Task: estimate the r2SCAN+rVV10 result for rhombohedral NpSrBr6 [R-3, rhombohedral].
Answer: Np magnetic moment 2.97 μB

Q: What does r2SCAN+U+rVV10 give for rhombohedral MnCo2KCl8 [R-3, rhombohedral]?
A: The Co magnetic moment is 2.61 μB and the Mn magnetic moment is -4.18 μB.

Task: estimate the r2SCAN+U+rVV10 result for SrIn2CrBr6 [P-1].
Answer: Cr magnetic moment 3.56 μB

Task: estimate the r2SCAN result for monoclinic Ni4VZr2As4 [Pm, monoclinic].
Answer: V magnetic moment 1.50 μB

Q: What does r2SCAN give for V3MnFe [C2/m]?
A: The Mn magnetic moment is 1.09 μB and the Fe magnetic moment is 1.97 μB.

Q: What does r2SCAN+U give for monoclinic MoVCaO6 [Cc, monoclinic]?
A: The V magnetic moment is 0.72 μB.

Q: What does r2SCAN give for orthorhombic Pt5CoFe6 [Immm, orthorhombic]?
A: The Co magnetic moment is 1.93 μB.

Q: What does r2SCAN give for tetragonal GaPtNiTi [I-4m2, tetragonal]?
A: The Ti magnetic moment is 0.23 μB, the Ni magnetic moment is 0.63 μB, the Pt magnetic moment is 0.11 μB and the Ga magnetic moment is 0.03 μB.

Task: estimate the r2SCAN result for monoclinic InNiS2 [Cc, monoclinic].
Answer: Ni magnetic moment 0.88 μB

Task: estimate the r2SCAN+rVV10 result for monoclinic C8H20N2NiO6 [P2_1/c, monoclinic].
Answer: Ni magnetic moment 1.64 μB

Task: estimate the r2SCAN result for Sc4ZrRh [C2/m].
Answer: Zr magnetic moment -0.17 μB

Q: What does r2SCAN+rVV10 give for monoclinic OsCuKCl6 [C2, monoclinic]?
A: The Cu magnetic moment is 0.39 μB and the Os magnetic moment is 0.86 μB.

Task: estimate the r2SCAN result for monoclinic EuNaAs2O7 [C2, monoclinic].
Answer: Eu magnetic moment 5.91 μB

Q: What does r2SCAN give for SrYPuO6 [P-31c]?
A: The Pu magnetic moment is 1.16 μB and the O magnetic moment is -0.06 μB.

Q: What does r2SCAN+U give for CsRb2MoF6 [P21/c]?
A: The Mo magnetic moment is 1.76 μB.

Task: estimate the r2SCAN result for orthorhombic AuPtNi2 [Pmmm, orthorhombic].
Answer: Ni magnetic moment 0.88 μB and Pt magnetic moment 0.33 μB

Q: What does r2SCAN+rVV10 give for hexagonal CeCsSeS [P-6m2, hexagonal]?
A: The Ce magnetic moment is 1.00 μB.

Task: estimate the r2SCAN result for tetragonal InPtNi2 [P4/mmm, tetragonal].
Answer: Ni magnetic moment 0.50 μB and Pt magnetic moment 0.09 μB

Task: estimate the r2SCAN+rVV10 result for monoclinic NpNaCl5 [C2/c, monoclinic].
Answer: Np magnetic moment 2.84 μB

Q: What does r2SCAN+U give for tetragonal NiAcSrO4 [I4mm, tetragonal]?
A: The Ni magnetic moment is 1.22 μB.

Task: estimate the r2SCAN result for tetragonal Mg2LaCa [P4/mmm, tetragonal].
Answer: La magnetic moment 0.16 μB

Q: What does r2SCAN+rVV10 give for monoclinic Pu2LaRb3S6 [C2/m, monoclinic]?
A: The Pu magnetic moment is 4.74 μB.

Q: What does r2SCAN give for tetragonal RhNiCo [I4mm, tetragonal]?
A: The Co magnetic moment is 2.14 μB, the Ni magnetic moment is 0.90 μB and the Rh magnetic moment is 0.84 μB.

Task: estimate the r2SCAN+U result for rhombohedral MnBaF6 [R-3m, rhombohedral].
Answer: Mn magnetic moment 2.50 μB